Computed values

amorphous InGaZnO$_{4}$ cooled from the melt at 270 K/ps, Ga atom (with a share of the trapped electrons; neighbours O at 1.84, 1.96 and 1.99 Å; nearest metal Ga at 2.46 Å; 3.64 Å from the defect) at interstitial H (charge -1; as a hydroxyl; nearest metals Zn at 2.6 Å, In at 2.6 Å, In at 2.7 Å, Ga at 3.0 Å and In at 3.4 Å)
functional: LAK on r2SCAN geometries
remark: such values missed their lab check; a learned potential made the glass; metals trap two of the electrons, and in HSE06 such forms are almost never as stable as charge +1
quadrupole coupling C_Q of ⁷¹Ga: 23.3 MHz
field-gradient asymmetry η: 0.20